DFT results

| formula | space group | case | method | specific surface energy [J/m2] |
|---|---|---|---|---|
| Ni21Er2B6(111) surface | Fm-3m | - | r2SCAN | 2.17 |
| TaGe(110) surface | Immm | - | r2SCAN | 1.60 |
| Mg3RhIn | Cmcm | (113) surface | r2SCAN | 1.08 |
| MgPd | P4/mmm | (211) surface | r2SCAN | 1.39 |
| FeCuSe2(100) surface | P-42m | - | r2SCAN | 0.61 |
| Al3GaFe4(112) surface | Pmmm | - | r2SCAN | 1.54 |
| NiMgHo(11-21) surface | P-62m | no spin | r2SCAN | 1.16 |
| LaGeBi(041) surface | Cmcm | - | r2SCAN | 0.70 |
| Fe8Co2Si | C2/m | (601) surface | r2SCAN | 2.44 |
| InPr2Ge2(221) surface | P4/mbm | - | r2SCAN | 0.93 |
| Al3Cu7La2(100) surface | P2/m | - | r2SCAN | 1.44 |
| Ni3B(201) surface | Pnma | no spin | r2SCAN | 2.58 |